DFT results

## arsenic on the silicon site near the SiO2/Si3N4 interface, 1.1 Å from interface 2 in a-SiO2, coordinated by 1 N and 3 O
TASK results
remark: one site in one model; the same calculation in HSE06 missed its lab check
+1/0 CTL referenced to the VBM of amorphous Si3N4: 0.30 eV
0/-1 CTL referenced to the VBM of amorphous Si3N4: 0.62 eV